## NNb in P-6m2, solute Au atoms, rich limits from the elemental reference phases or the onset of spontaneous vacancy formation, neglecting secondary compound phases
r2SCAN results
remark: this method missed its lab check; this route is in doubt
Nb-rich equilibrium activation enthalpy of diffusion via V_N, with its most stable site as the zero of energy: 7.48 eV
N-rich equilibrium activation enthalpy of diffusion via V_N, with its most stable site as the zero of energy: 15.46 eV

## NTa in P-6m2, solute In atoms, rich limits from the elemental reference phases or the onset of spontaneous vacancy formation, neglecting secondary compound phases
RPBE on r2SCAN geometries results
remark: the same calculation in r2SCAN missed its lab check; may not be converged with the cell's size; this route is in doubt
Ta-rich equilibrium activation enthalpy of diffusion via V_N, with its most stable site as the zero of energy: 10.84 eV
N-rich equilibrium activation enthalpy of diffusion via V_N, with its most stable site as the zero of energy: 16.51 eV